Calculated properties

PBEsol on r2SCAN geometries run on Ni2Al3 (P-3m1), molybdenum diffusion by exchange with a vacancy, Al sublattice, paired with V_Al, rich limits at the elemental references or the onset of spontaneous vacancy formation, other compounds not considered (remark: the same calculation in r2SCAN missed its lab check; diffusion in real samples may be far faster) finished: activation energy of diffusion with equilibrium vacancies (Ni-rich) = 2.87 eV, activation energy of diffusion with equilibrium vacancies (Al-rich) = 3.90 eV